Computed values

compound	space group	system	method	result
CdHg₂Ti	P4/mmm, no. 123	neutral cadmium vacancy, 32-atom cell	SOGGA	density of electronic states g(E) within roughly 0.4 eV on either side of the Fermi level 0.852 states/eV per atom; spin polarization near the Fermi level 0.01 %; total spin magnetic moment of the cell 8.411 Bohr magnetons; largest atomic spin magnetic moment 0.825 Bohr magnetons
(110)-oriented FeZr₃N surface	Cmcm, no. 63	12.5 Å film	r2SCAN+rVV10	density of electronic states g(E) within roughly 0.2 eV on either side of the Fermi level 0.684 states/eV per atom
(001)-oriented Sn₆Rh₄Ba surface	I4̄2m, no. 121	14.4 Å film	vdW-DF3-opt2	density of electronic states g(E) within roughly 0.2 eV on either side of the Fermi level 0.482 states/eV per atom
Rh₄HfLa₂Ge₃	P4̄m2, no. 115	neutral hafnium-on-rhodium antisite (site 2 of 3), 30-atom cell	r2SCAN	density of electronic states g(E) within roughly 0.4 eV on either side of the Fermi level 0.607 states/eV per atom